Simulation summary

Within r²SCAN+U+rVV10, MoS2Cl3 (P21/c, monoclinic) is found to have an energy separation to the next valence band of the same spin of 0.00 eV.
Within r2SCAN, ErCdNpO6 (P42nm) (remark: 4f levels left out) is found to have a formation energy with SOC of -2.764 eV atom⁻¹.
Electron transport in Y3Ba2Si2O8F5 (Pba2, orthorhombic) was studied in r²SCAN with spin–orbit coupling, where its Seebeck coefficient S at T = 600 K and doping concentration 1e+21 cm⁻³ equals -9 μV/K.
Holes in Sr2Sn3O8 (C2/m) was studied in HSE06 with spin–orbit coupling, where its maximum power factor per unit relaxation time (PF/τ) at 300 K equals 13 ×10¹⁰ W/(m K² s), its maximum power factor per unit relaxation time (PF/τ) at 600 K equals 21 ×10¹⁰ W/(m K² s) and its maximum power factor per unit relaxation time (PF/τ) at 900 K equals 24 ×10¹⁰ W/(m K² s).